Q: What does r2SCAN+rVV10 give for Cu₃Mn₃O₈ (space group P4₃2₁2)?
A: The D_calc is 5.78 g/cm3 and the E_coh is 4.83 eV per atom.